formula	symmetry	case	theory	remark	result
melt-quenched amorphous InGaZnO4 (quench rate 3 K/ps)	-	O atom (bonded to 2 In and 1 Ga at 1.85 to 2.14 Å), quenched, defect-free, sample ID 5	HSE06 on r²SCAN geometries	such values missed their lab check; a learned potential made the glass; the sign means little, as η is near 1	nuclear quadrupole coupling constant C_Q of ¹⁷O 5.59 MHz
Cl-terminated Si(100)-(2×1) (one Cl per dimer atom)	-	recoil ejection of Cl from the surface, kick 25° from the outward normal at a random open azimuth to the Cl atom, which has 1 Cl-Si bond to the surface and is outermost, 1.18 nm² cell at 0 K	RPBE on r²SCAN geometries	the same calculation in r2SCAN missed its lab check on differences between elements' cohesive energies	energy cost of removing a neutral chlorine atom with all atomic positions fixed 3.78 eV
decomposition of *CH3C(C)CHC(C)CH3 to *CH3C(C)CH and *CH3CC on CN-modified Ru(0001) (CN coverage 2.0 nm⁻²)	-	A = 1.02 nm²	r²SCAN+rVV10//rev-vdW-DF2	not checked against measurements	energy change of the surface reaction, each species adsorbed on its own 0.49 eV
amorphous SiO2 with 4.1 OH per nm², carrying the product of O-H* + Mo(cht)(CO)3 → O-Mo(CO)3(cht·H)*	-	reaction Mo(CO)3(cht·H)* + H2 → Mo(CO)2(cht·H)(H2)* + CO, supercell area of 1.45 nm²	r²SCAN+rVV10	not checked against measurements; one patch of a glass that a learned potential made; the slab has a lower form	ΔEr for non-interacting reactants going to non-interacting products 1.07 eV
initially bare Al(110), after adsorbing 2.2 Cl per nm²	-	0.90 nm² cell	r²SCAN+rVV10	this method missed its lab check on level shifts	E_vac − EF 5.12 eV; ΔWF vs. unmodified surface 0.94 eV
Mo	Im-3m	aluminum atoms randomly occupying molybdenum lattice sites, concentration of 3.0 per 100 host sites	DFT-PBEsol	-	minimum Al–Al nearest-neighbor distance 2.74 Å; closest Al···Mo contact 2.71 Å; minimum Mo–Mo nearest-neighbor distance 2.64 Å
Cp adsorbed on Si-terminated TiSi(210) (axes b < c < a)	-	-	rev-vdW-DF2	this method missed its lab check	ΔE_form (ref. CH4(g) and H2(g)) 4.59 eV
clean CoSi2(111) surface with Si–Co–Si trilayer termination	-	surface Si atom (bonded to 3 Co and Si, and to N of the adsorbate; 0.1 Å above the adsorbate-free surface's top heavy atom) beside reacted SiH(NMe2)3 (split into C6H18N3Si (on Co and Si) and H (on Co)), adsorbate coverage of 0.91 per nm²	PBEsol ΔSCF on r²SCAN+rVV10 geometries	its lab check passed, but had no case like this; other products may be lower	EB(Si 2p3/2) (EF = 0, calibrated to one experimental line) 99.75 eV; Si 2p3/2 relative binding energy (substrate line set to zero) 0.17 eV
reaction Rh(CH2CHCHCH2)(Cp)* + O* → Rh(Cp)* + CH2CHCHCH2O* on Rh(111)	-	-	r²SCAN+rVV10//rev-vdW-DF2	this method puts whole depositions too far uphill; the slab's lower magnetic state isn't used	energy change of the surface reaction, each species adsorbed on its own 0.07 eV
BaGa2H2	P-3m1	r2SCAN structure	LAK + Boltzmann transport with a constant mean free path	the same calculation in r2SCAN missed its lab check; its Fermi surface is small, so slight doping could change this greatly; the mean Hall coefficient's sign depends on the scattering that is assumed	initial slope dρ_H/dB of the ordinary Hall resistivity for B ∥ a at 295 K (negative if electron-like) -167 ×10⁻¹⁰ m³/C; 295 K low-field ordinary Hall coefficient (B along c, electrons negative, holes positive) 106 ×10⁻¹⁰ m³/C; ordinary ⟨RH⟩ (295 K, B → 0, orientation average) -75.8 ×10⁻¹⁰ m³/C
Ge	-	O substitutional, net spin moment: 1 μB for charge -1, 0 μB for charge -2	DFT (r2SCAN)	it has rearranged away from the named sites; such values missed their lab check	E(q = -1, Req of q = -2) − E(q = -1, Req of q = -1) 0.11 eV; HR factor, q = -1, starting at the q = -2 geometry 8.9; energy of the effective phonon mode at charge -1, 1D configuration coordinate for the -1/-2 transition 12 meV; E(q = -2, Req of q = -1) − E(q = -2, Req of q = -2) 0.10 eV; HR factor, q = -2, starting at the q = -1 geometry 9.3; energy of the effective phonon mode at charge -2, 1D configuration coordinate for the -1/-2 transition 11 meV
interstitially incorporated Al in amorphous Zn2SiO4	-	ensemble mean over amorphous models, lowest-energy site in each	PBEsol on r²SCAN geometries	not checked against measurements; a learned potential made the glass; a charge between them is left out, as it didn't stay on the guest	(+3/+1) charge transition level above the VBM 1.82 eV
gaseous Sc(OMe)	-	name: methoxoscandium	ωB97M-V//ωB97X-D3(BJ)	-	energy change on structural relaxation of the anion after vertical electron attachment -0.17 eV
the gas-phase dissociative ionization e⁻ + InMe2(NiPr2) → InMe2⁺ + NiPr2 + 2 e⁻	-	-	ωB97M-V//ωB97X-D3(BJ)	not checked against measurements	0 K thermochemical limit for the reaction 8.50 eV
amorphous WO3 with 4.1 OH per nm² (a model of tungsten's native oxide) versus methylated amorphous SiO2 (a model of SiOCH), with 2.8 Si-CH3 and 1.4 OH per nm²	-	initial uptake of bis(ethylcyclopentadienyl)ruthenium with no inhibitor, precursor at 10 Pa	transition-state theory on rev-vdW-DF2//r²SCAN+rVV10 (no better than guessing on published processes)	this method missed its lab check on sticking probabilities; first steps on ideal surfaces, not a film's selectivity; one patch of a glass that a learned potential made; the limits are for a further step that takes 1 s or no time; the slab may have a lower form; this approach missed its lab check on selectivity; uptake on SiOCH may be too high; uptake on oxidised W may be too low	lower limit of the base-10 logarithm of the rate of uptake on oxidised W relative to that on SiOCH at 150 °C 8.9; upper limit of log10 of the uptake rate on oxidised W over that on SiOCH at 150 °C 11.8
4H-SiC	P6_3mc	interstitial W, net spin moment: 1 μB for charge +1, 0 μB for charge 0	DFT (r2SCAN)	such values missed their lab check	full width at half maximum of the emission band at 0 K for electron capture at charge +1 0.33 eV; 0 K emission peak width (FWHM) for capture of a VBM hole by the 0 charge state 0.37 eV
anatase-type TiO2 with Zr occupying 1 of the Ti sites in 8 formula units	-	0% biaxially strained (101) film, P-42m structure, axes as in the parent anatase cell	DFT (LDA)	not checked against measurements	a-axis lattice constant 3.768 Å; b 3.768 Å; c 9.634 Å; Vf.u. 34.20 Å^3
monoclinic ZrO2	P2_1/c	Zr self-interstitial, charge +3, spin 1/2, about C1 symmetry, nucleus: Zr with 7 O at 2.03 to 2.38 Å and 1 Zr at 2.57 Å, part of the defect and with the most spin	PBEsol on HSE06 geometries	hardly checked against measurements for such a metal; the orbital term is left out, and may be large; the isotropic part lacks core polarization	⁹¹Zr anisotropic hyperfine coupling constant b (A∥ = a + 2b) -17.5 MHz
NiCl + CH3Cl abstraction channel of the gas-phase NiCl2 + CH3 reaction	-	-	transition-state theory with Eckart tunneling on PW6B95-D3(BJ)//ωB97X-D3(BJ)	not checked against measurements; overstated, as the saddle lies below the reactants	log10 of the bimolecular rate constant in cm³/(molecule·s) at 100 °C (high-pressure limit) -9.5; log10 of the bimolecular rate constant in cm³/(molecule·s) at 200 °C (high-pressure limit) -9.5; log10 of the bimolecular rate constant in cm³/(molecule·s) at 300 °C (high-pressure limit) -9.7; log10 of the bimolecular rate constant in cm³/(molecule·s) at 400 °C (high-pressure limit) -10.0
amorphous Hf2Si2O5N2	-	reaction Si-N + H2O → Si-OH + H-N of one molecule with one Si-N bond, at one 1.69 Å bond picked for a low transition state, with the attacked Si bonded to 3 O and 1 N, and the leaving N to 1 Si and 3 Hf at angles of 95°, 97° and 138° to the bond, at the transition state	r²SCAN+rVV10	a learned potential made the glass; other bonds change too; the attacked bond doesn't fully break	imaginary-mode wavenumber with the rest of the host held rigid 691 cm-1; Si–N distance (attacked atom to leaving atom) 1.74 Å; distance from the molecule-derived O to the attacked Si site 2.63 Å; distance between the O of the molecule and the transferred H 1.20 Å; d(N_leaving–H_transferred) 1.33 Å
removal of one neutral chlorine atom from gaseous GaH2Cl⁻ to leave GaH2⁻	-	-	ωB97M-V//ωB97X-D3(BJ)	not checked against measurements	ΔE of dissociation at 0 K 4.07 eV
reaction CH3CO* + O* → CH2CO* + OH* on the Co(0001) surface	-	-	rev-vdW-DF2	not checked against measurements	energy change of the surface reaction, each species adsorbed on its own 0.44 eV
amorphous ternary oxide containing indium and gallium in a mole ratio of 1 to 1	-	In atom (bonded to 5 O at 2.07 to 2.20 Å), quenched, defect-free, sample ID 2	r²SCAN with semicore states	such values missed their lab check, which had only other elements; a learned potential made the glass	¹¹⁵In NMR quadrupolar coupling parameter C_Q 185 MHz
reaction CH3NCCH2* + O* → CH2CNCH2* + OH* on the Cu(111) surface	-	-	rev-vdW-DF2	not checked against measurements	energy change of the surface reaction, each species adsorbed on its own -0.24 eV